Computed values

At the r²SCAN level, ordered Al0.25In0.75P0.25Sb0.625As0.125 [Cm, #8] shows an In-site bond length averaged over the 4 nearest neighbours of 2.726 angstrom. At the r²SCAN level, MgIn2Se2S2 [C2, #5] shows an In-site bond length averaged over the 4 nearest neighbours of 2.543 angstrom. At the HSE06 level, MgIn2Se2Te2 [C2] shows an In-site bond length averaged over the 4 nearest neighbours of 2.704 angstrom. According to r²SCAN, Ga3In3P2Sb4 [Cm, #8] has an In-site bond length averaged over the 4 nearest neighbours of 2.729 angstrom.